Calculated properties

Crystal; Symmetry; System; Functional; Remark; Result
Zr4CuAu3In4; P-43m; -; HSE06 hybrid DFT; -; computed band gap 0.2 eV
NaPbIrH6; F-43m, #216; (110) surface, 5.2 Å thin film; HISS; -; VBM depth below vacuum 5.6 eV
stannite Ag2ZnSnS4; -; Br at the S position, sublattice concentration 1/16; DD-RSH-CAM; -; "computed widest band gap in the vicinity of the Fermi level 0.481 eV; computed energy separation between the highest filled and lowest empty states 0.000 eV"
BeZnS2; I-42d, #122; (110) surface, 7.2 Å thin film; HSE06 hybrid DFT; -; VBM depth below vacuum 7.0 eV
BaNi3P2; C2/m; (100) surface, 6.6 Å film; WC; doubtful: it includes the strain energy of another functional's geometry; surface formation energy 1.2 J/m2
ScCuIn; P6_3/mmc, #194; (11-20) surface, 9.0 Å thin film; HISS; -; computed band gap 0.0 eV
Ta2WCN2; P1, #1; S at the N position (site 2 of 2), sublattice concentration 1/12; DFT (PBEsol); doubtful: it relaxed to a cell whose proportions differ from the given one's by over 8%; DOS within ~0.4 eV of EF 0.205 states/eV per atom
GeSi13; Cm, #8; As at the Si position (site 7 of 7), sublattice concentration 1/65; HSE06 hybrid DFT; -; "computed widest band gap in the vicinity of the Fermi level 1.012 eV; computed energy separation between the highest filled and lowest empty states 0.000 eV"
Hf5Zr2N2; C2/m; -; DFT (PBEsol); -; ΔEf -0.8 eV per atom
Hf2ZrTiN4; R-3m, #166; (11-20) surface, 7.9 Å thin film; rev-vdW-DF2; doubtful: it includes the strain energy of another functional's geometry; surface formation energy 3.1 J/m2
La4GePTe2; P2/m; S substituting for P, 1 in 4; DFT-LDA; -; DOS within ~0.4 eV of EF 0.344 states/eV per atom
TaNb2MoSe8; Pmm2, #25; neutral Mo antisite on the Se site (site 4 of 4), supercell size: 24 atoms; vdW-DF2; -; DOS within ~0.4 eV of EF 0.519 states/eV per atom